Calculated properties

Rh adatom (single) on Rh(111), top layer Rh_3Mn in composition
functional: transition-state theory on r2SCAN+rVV10 with PBEsol's prefactor
remark: not checked against measurements; the program warned about an electronic state; the added element's arrangement is assumed
surface-diffusion hop rate per path, lowest-barrier direction, 25 °C: 190000 s⁻¹
surface-diffusion hop rate per path, lowest-barrier direction, 100 °C: 4.7e+06 s⁻¹
surface-diffusion hop rate per path, lowest-barrier direction, 250 °C: 1.9e+08 s⁻¹
surface-diffusion hop rate per path, lowest-barrier direction, 400 °C: 1.4e+09 s⁻¹

isolated Si adatom on W(110)
functional: transition-state theory on RPBE with r2SCAN+rVV10's prefactor
remark: the same calculation in r2SCAN+rVV10 missed its lab check on barriers
surface-diffusion hop rate per path, lowest-barrier direction, 25 °C: 0.93 s⁻¹
surface-diffusion hop rate per path, lowest-barrier direction, 100 °C: 340 s⁻¹
surface-diffusion hop rate per path, lowest-barrier direction, 250 °C: 280000 s⁻¹
surface-diffusion hop rate per path, lowest-barrier direction, 400 °C: 1.2e+07 s⁻¹

Ir/Cu(100) (single adatom, 3% biaxial tensile strain)
functional: transition-state theory on RPBE with r2SCAN+rVV10's prefactor
remark: not checked against measurements
surface-diffusion hop rate per path, lowest-barrier direction, 25 °C: 1e-07 s⁻¹
surface-diffusion hop rate per path, lowest-barrier direction, 100 °C: 0.00083 s⁻¹
surface-diffusion hop rate per path, lowest-barrier direction, 250 °C: 24 s⁻¹
surface-diffusion hop rate per path, lowest-barrier direction, 400 °C: 7100 s⁻¹

isolated Ni adatom on Al(111)
functional: transition-state theory on PBEsol with r2SCAN+rVV10's prefactor
remark: the same calculation in r2SCAN+rVV10 missed its lab check on barriers; only a scale, as the barrier is under 3 kT
surface-diffusion hop rate per path, lowest-barrier direction, 250 °C: 3.3e+11 s⁻¹
surface-diffusion hop rate per path, lowest-barrier direction, 400 °C: 5.4e+11 s⁻¹

single Al adatom on a MoS2 monolayer
functional: transition-state theory on PBEsol with r2SCAN+rVV10's prefactor
remark: the same calculation in r2SCAN+rVV10 missed its lab check on barriers; the program warned about an electronic state
surface-diffusion hop rate per path, lowest-barrier direction, 25 °C: 4.5e+08 s⁻¹
surface-diffusion hop rate per path, lowest-barrier direction, 100 °C: 3e+09 s⁻¹
surface-diffusion hop rate per path, lowest-barrier direction, 250 °C: 2.6e+10 s⁻¹
surface-diffusion hop rate per path, lowest-barrier direction, 400 °C: 8.5e+10 s⁻¹

single Mo adatom on Co(0001) with Au in a quarter of its top layer
functional: transition-state theory on RPBE
remark: not checked against measurements; functionals disagree on its spin; the added element's arrangement is assumed
surface-diffusion hop rate per path, lowest-barrier direction, 25 °C: 0.00092 s⁻¹
surface-diffusion hop rate per path, lowest-barrier direction, 100 °C: 1.4 s⁻¹
surface-diffusion hop rate per path, lowest-barrier direction, 250 °C: 5500 s⁻¹
surface-diffusion hop rate per path, lowest-barrier direction, 400 °C: 560000 s⁻¹

one Mo atom adsorbed on two W monolayers grown pseudomorphically on Ta(110)
functional: transition-state theory on RPBE with r2SCAN+rVV10's prefactor
remark: not checked against measurements; the added element's arrangement is assumed
surface-diffusion hop rate per path, lowest-barrier direction, 25 °C: 0.036 s⁻¹
surface-diffusion hop rate per path, lowest-barrier direction, 100 °C: 20 s⁻¹
surface-diffusion hop rate per path, lowest-barrier direction, 250 °C: 28000 s⁻¹
surface-diffusion hop rate per path, lowest-barrier direction, 400 °C: 1.5e+06 s⁻¹

a single Pd adatom on one layer of pseudomorphic Pd on Ru(0001)
functional: transition-state theory on r2SCAN+rVV10
remark: not checked against measurements; the added element's arrangement is assumed; only a scale, as the barrier is under 3 kT
surface-diffusion hop rate per path, lowest-barrier direction, 100 °C: 1e+11 s⁻¹
surface-diffusion hop rate per path, lowest-barrier direction, 250 °C: 2.2e+11 s⁻¹
surface-diffusion hop rate per path, lowest-barrier direction, 400 °C: 3.4e+11 s⁻¹

single Cu atom adsorbed on clean TaC(100)
functional: transition-state theory on rev-vdW-DF2 with r2SCAN+rVV10's prefactor
remark: the same calculation in r2SCAN+rVV10 missed its lab check on barriers
surface-diffusion hop rate per path, lowest-barrier direction, 25 °C: 3.6e+09 s⁻¹
surface-diffusion hop rate per path, lowest-barrier direction, 100 °C: 1.2e+10 s⁻¹
surface-diffusion hop rate per path, lowest-barrier direction, 250 °C: 5.1e+10 s⁻¹

isolated B adatom on Ir(111)
functional: transition-state theory on RPBE with r2SCAN+rVV10's prefactor
remark: the same calculation in r2SCAN+rVV10 missed its lab check on barriers
surface-diffusion hop rate per path, lowest-barrier direction, 25 °C: 2000 s⁻¹
surface-diffusion hop rate per path, lowest-barrier direction, 100 °C: 180000 s⁻¹
surface-diffusion hop rate per path, lowest-barrier direction, 250 °C: 3e+07 s⁻¹
surface-diffusion hop rate per path, lowest-barrier direction, 400 °C: 5.2e+08 s⁻¹

a single Rh adatom on bare InAs(110)
functional: transition-state theory on PBEsol with r2SCAN+rVV10's prefactor
remark: the same calculation in r2SCAN+rVV10 missed its lab check on barriers; the adatom is metastable, as it's lower once it enters or rearranges the surface; it lies within the top layers, so is no ordinary adatom
surface-diffusion hop rate per path, lowest-barrier direction, 25 °C: 8.2 s⁻¹
surface-diffusion hop rate per path, lowest-barrier direction, 100 °C: 1600 s⁻¹
surface-diffusion hop rate per path, lowest-barrier direction, 250 °C: 630000 s⁻¹
surface-diffusion hop rate per path, lowest-barrier direction, 400 °C: 1.8e+07 s⁻¹

isolated Ni adatom on NH-terminated TiN(111) (1 ML NH on the sites of the next N layer)
functional: transition-state theory on RPBE
remark: the same calculation in r2SCAN+rVV10 missed its lab check on barriers; an idealized termination; the prefactor is assumed, and may be tenfold off
surface-diffusion hop rate per path, lowest-barrier direction, 25 °C: 4e-06 s⁻¹
surface-diffusion hop rate per path, lowest-barrier direction, 100 °C: 0.023 s⁻¹
surface-diffusion hop rate per path, lowest-barrier direction, 250 °C: 470 s⁻¹
surface-diffusion hop rate per path, lowest-barrier direction, 400 °C: 120000 s⁻¹

lone cobalt adatom on a pseudomorphic Ag monolayer film on Mo(110)
functional: transition-state theory on PBEsol with r2SCAN+rVV10's prefactor
remark: not checked against measurements; the clean slab's structure differs between functionals; the added element's arrangement is assumed
surface-diffusion hop rate per path, lowest-barrier direction, 25 °C: 4.3e+06 s⁻¹
surface-diffusion hop rate per path, lowest-barrier direction, 100 °C: 6.2e+07 s⁻¹
surface-diffusion hop rate per path, lowest-barrier direction, 250 °C: 1.3e+09 s⁻¹
surface-diffusion hop rate per path, lowest-barrier direction, 400 °C: 7e+09 s⁻¹

single Rh atom adsorbed on clean GaN(10-10)
functional: transition-state theory on HSE06//r2SCAN+rVV10 with r2SCAN+rVV10's prefactor
remark: the same calculation in r2SCAN+rVV10 missed its lab check on barriers; only a scale, as the barrier is under 3 kT
surface-diffusion hop rate per path, lowest-barrier direction, 25 °C: 9.1e+11 s⁻¹
surface-diffusion hop rate per path, lowest-barrier direction, 100 °C: 1e+12 s⁻¹
surface-diffusion hop rate per path, lowest-barrier direction, 250 °C: 1.2e+12 s⁻¹
surface-diffusion hop rate per path, lowest-barrier direction, 400 °C: 1.3e+12 s⁻¹

isolated F adatom on Ni(111)
functional: transition-state theory on r2SCAN+rVV10 with RPBE's prefactor
remark: this method missed its lab check on barriers
surface-diffusion hop rate per path, lowest-barrier direction, 25 °C: 9.3e+08 s⁻¹
surface-diffusion hop rate per path, lowest-barrier direction, 100 °C: 4.9e+09 s⁻¹
surface-diffusion hop rate per path, lowest-barrier direction, 250 °C: 3.2e+10 s⁻¹
surface-diffusion hop rate per path, lowest-barrier direction, 400 °C: 9.2e+10 s⁻¹

single H atom adsorbed on bare Si(100) in the p(2×2) asymmetric-dimer reconstruction
functional: transition-state theory on r2SCAN+rVV10
remark: this method missed its lab check on barriers; the search for paths was incomplete
surface-diffusion hop rate per path, lowest-barrier direction, 25 °C: 4e-16 s⁻¹
surface-diffusion hop rate per path, lowest-barrier direction, 100 °C: 2.2e-10 s⁻¹
surface-diffusion hop rate per path, lowest-barrier direction, 250 °C: 0.00080 s⁻¹
surface-diffusion hop rate per path, lowest-barrier direction, 400 °C: 3.6 s⁻¹